Simulation summary

Ta on the Ga site at the 180° domain boundary on the (10$\bar{1}$0) plane in wurtzite GaN, zigzag inversion domain wall IDB*, defect charge +2, one defect in every 99 Å² of wall plane, wall held planar throughout its motion / r2SCAN on r2SCAN+rVV10 geometries (remark: not checked against measurements; uncorrected for its images' field, which can attract the wall) / barrier for the wall to step through the defect (easier direction) 2.700 eV / barrier for the wall to step through the defect (harder direction) 2.918 eV / highest overall climb for the wall to pass the defect (easier direction) 3.620 eV / highest overall climb for the wall to pass the defect (harder direction) 3.685 eV
(Sc, Ta)-codoped t-ZrO$_{2}$ (P42/nmc) with dopants on 6.25% and 6.25% of cation sites, respectively, no applied stress, one SQS realization with cell contents Zr$_{28}$Sc$_{2}$Ta$_{2}$O$_{64}$ / r²SCAN (remark: not checked against measurements) / shortest edge of the pseudocubic cell 5.082 Å / middle edge of the pseudocubic cell 5.083 Å / longest edge of the pseudocubic cell 5.225 Å
2H-WS2 (P63/mmc), Pd on W's site, with the pure elements as reservoirs / HSE (remark: a hybrid suits this metal reservoir poorly; not checked against measurements) / formation energy with Fermi level in mid gap 4.92 eV / most stable charge with Fermi level in mid gap -1 e / formation energy with Fermi level at valence band top (charge 0) 5.06 eV / formation energy with Fermi level at valence band top (charge -1) 5.71 eV / formation energy with Fermi level at valence band top (charge -2) 7.14 eV
hafnium silicate (I4$_{1}$/amd), missing Hf atom, charge +2, spin 1, about C2 symmetry, nucleus: Si with 4 O at 1.62 to 1.63 Å, 3.38 Å from the atom with the most spin / r2SCAN on HSE06 geometries (remark: the state is in doubt; the isotropic part lacks core polarization) / isotropic ²⁹Si hyperfine coupling a 2.29 MHz / axial ²⁹Si hyperfine coupling b (A∥ = a + 2b) -0.28 MHz
clean Si(111)-2×2 with adatoms, reaction SiHCl3(g) → SiCl3* + H* (dissociative adsorption; SiCl3 goes to the Si rest atom and H to the Si adatom) at an adatom and the nearest rest atom (bare Si and bare Si), 1.54 nm² cell / HSE06-D3(BJ)//r2SCAN+rVV10 (remark: its k-points omit Γ, so the gap may be too wide) / calculated gap of the thin slab with its surface states (before the step) 1.11 eV / highest occupied level of the slab (before the step, relative to vacuum) -5.26 eV / lowest unoccupied level of the slab (before the step, relative to vacuum) -4.16 eV / calculated gap of the thin slab with its surface states (at the transition state) 1.08 eV / calculated gap of the thin slab with its surface states (with the products adsorbed) 1.02 eV
OH-terminated amorphous HfO$_{2}$ (6.7 OH nm⁻²), reaction [C4H9S]* + HfCl4 → Cl* + [C4H9S]HfCl3 at a full inhibitor layer of butanethiol (bound by BuSH + OH* → C4H9S* + H2O; 3.3 per nm²), 1.19 nm² supercell / rev-vdW-DF2//r2SCAN+rVV10 (remark: not checked against measurements; from a constrained structure, not a true saddle; one patch of a glass that a learned potential made; the products lie above the transition state) / transition-state energy (relative to the separated reactants) -0.22 eV
the bcc W(110) / about 10 Å of melt-quenched W2B / bcc W(110) junction, the lowest in energy of 3 small samples, listed from the bottom up, close-packed rows parallel / PBEsol + Landauer transport (remark: the same calculation in r2SCAN missed its lab check on sharp joins of pure metals; a learned potential made the glass; the film has reacted with the leads) / specific resistance 2.81 fΩ m² / mean electron reflection probability 71.5 % / Landauer conductance per area 0.2539 ×10¹⁵ S/m²
N$_{2}$_ad → 2 N_ad on Ir(211) with a preadsorbed F layer of 11.0 atoms nm⁻², surface cell area 1.09 nm² / r2SCAN+rVV10//rev-vdW-DF2 (remark: not checked against measurements; the layer rearranges into a higher form than its reference, and a lower one may exist) / reaction energy (each species adsorbed separately) 1.81 eV
a 4-atom Mo cluster on bare α-Al2O3(0001), unreacted with the surface / HSE06+D3(BJ)//r2SCAN+rVV10 (remark: the same calculation in r2SCAN+rVV10 missed its lab check; the program warned about an electronic state; the flat form isn't level) / energy of the heaped or upright form less the flat-lying form 0.20 eV
clean (110) surface of molybdenum, one impact of a neutral 25 eV Ar atom, normal incidence, impact parameters 0.87 Å to top-layer Mo and 0.84 Å to Mo at depth 2.1 Å, slab at 0 K, depth measured from the topmost host atom, positive inward / r2SCAN molecular dynamics (remark: one trajectory, not a mean) / kinetic energy of the projectile (at 35.2 fs) 7.22 eV / kinetic energy of the projectile (at 46.3 fs) 6.03 eV / kinetic energy of the projectile (at 68.4 fs) 8.83 eV / kinetic energy of the projectile (at 78.3 fs) 9.19 eV / kinetic energy of the projectile (at 88 fs) 9.31 eV / kinetic energy of the projectile (at 107.4 fs) 9.33 eV
polar orthorhombic (Pca21) ZrO2 with Sn on 6.25% of the cation sites, stress-free, one quasi-random Zr30Sn2O64 cell, uniform polarization reversal with the polar and spacer layers swapping roles / GGA-PBEsol (remark: the same calculation in r2SCAN+rVV10 missed its lab check; another path to the same state is lower; real films switch at far lower fields) / intrinsic coercive field from the path's steepest slope (forward) 13.2 MV/cm / intrinsic coercive field from the path's steepest slope (backward) 13.3 MV/cm
the gas-phase ligand exchange Pt(CH2CHCH2)2 + Zn(C2H5)2 → Pt(CH2CHCH2)(C2H5) + Zn(CH2CHCH2)(C2H5) / PBE0-D3(BJ)//ωB97X-D3(BJ) (remark: not checked against measurements; the saddle lies below the separated products) / activation enthalpy at 298 K (from separated reactants, singlet path) 32.0 kJ/mol
reaction Ru(C6H6)(tmm)* + O* → Ru(cyclo[CCHCHCHCHCH])(tmm)* + OH* on Ru(0001), tmm: trimethylenemethane / rev-vdW-DF2 (remark: this method missed its lab check) / activation barrier from the separately adsorbed reactants 1.54 eV
amorphous InGaZnO4, O atom (bonded to 1 In, 2 Ga and 1 Zn; 2.85 Å from the defect) at an O vacancy (charge 0; the missing O was bonded to 2 Ga and 1 Zn; nearest metals Ga at 1.4 Å, Ga at 1.5 Å, Zn at 2.8 Å, In at 2.9 Å and In at 3.4 Å) / LAK on r2SCAN geometries (remark: such values missed their lab check; a learned potential made the glass; includes a lasting rearrangement of the glass; the sign means little, as η is near 1) / quadrupole coupling C_Q of ¹⁷O 2.79 MHz
(La, Li) co-doped rutile TiO$_{2}$ (2 Ti-site La and 2 interstitial Li in 8 f.u.), lowest arrangement found, stress-free, space group Ima2 / HSE06 on r2SCAN+rVV10 geometries (remark: not checked against measurements) / calculated band gap 4.32 eV
niobium trialuminide (I4/mmm), interstitial F atom, in equilibrium with HF and H$_{2}$ at 1 bar each, compound phases excluded / r²SCAN (remark: not checked against measurements) / log10 of the solubility in F atoms per host atom (100 °C) -32.4 / log10 of the solubility in F atoms per host atom (400 °C) -19.9 / log10 of the solubility in F atoms per host atom (800 °C) -14.0